RaPbF4 (P4/nmm)
functional: r²SCAN+rVV10
E(VB) − E(VB−1): 0.00 eV

orthorhombic Y$_3$Cu$_4$Ge$_2$Si$_2$ (Immm, No. 71)
functional: r2SCAN
G: 76.7 GPa
Young's modulus E: 186 GPa
Poisson ratio (ν): 0.21
crystal density: 6.35 g cm⁻³
bulk modulus B: 109 GPa
elastic anisotropy index Aᵁ: 0.09

orthorhombic MgCoGe (Pnma, No. 62)
functional: r2SCAN
D(E$_F$): 0.37 per eV per atom

hexagonal Zr$_2$Ta$_3$Rh (P6$_3$/mmc, No. 194)
functional: r2SCAN
real part of the dielectric function at 633 nm: -4.8
imaginary permittivity ε″ at 633 nm: 31

C₁₅H₁₀AgN₅O₄ (P2₁)
functional: r²SCAN+rVV10 shifted to the HSE06 gap
static index of refraction (electronic only): 1.87
electronic contribution to the dielectric constant: 3.50
real part of the complex refractive index at 589 nm: 1.95
static electronic birefringence: 0.402
589 nm birefringence: 0.467
Abbe number: 14

monoclinic SrYF$_5$ (C2/c, No. 15)
functional: r2SCAN
electron effective mass: 1.30 m₀

tetragonal Fr$_2$EuBr$_4$ (I4/mmm, No. 139), Eu-151 Mossbauer data
functional: r²SCAN+rVV10
Eu isomer shift relative to EuF$_3$: -13.0 mm/s
Eu quadrupole coupling constant: -2.25 mm/s
electric field gradient (EFG) V$_{zz}$ at europium nuclei: -1.79 ×10²¹ V/m²
asymmetry parameter of the electric field gradient at Eu: 0.00

monoclinic Lu(TeO$_3$)F (P2$_1$/m, No. 11)
functional: r2SCAN
d$_{NN}$(Te–O): 1.84 Å
d$_{NN}$(Lu–F): 2.15 Å